{"formula": "Y2RhPt3Ga4", "sg": "P-4m2", "xc": "DFT-r2SCAN", "bulk modulus [GPa]": 142}